First-principles data

Within r2SCAN, δ′-SrSiO3 in #14 is found to have a shear modulus G of 45 GPa and a Young's modulus (Y) of 115 GPa. Within r2SCAN, Se in dilute solid solution in Ta3Ge in #86 is found to have a ΔH_sol(Se on Ge site) of -0.92 eV, a ΔH_sol(Se on Ge site) at saturation of 0.70 eV, a change in supercell volume on replacing one germanium atom with selenium of -0.7 Å^3 and a binding energy E_bind of the Se–vacancy pair (Se on the Ge sublattice) of 0.62 eV. IrPdNi2O8 in #35 was studied in r2SCAN, where its enthalpy of formation equals -0.78 eV/atom. Within r²SCAN+rVV10, the (310) surface of Ag2Y4Sb in #122 is found to have an E_surf of 1.17 J m⁻².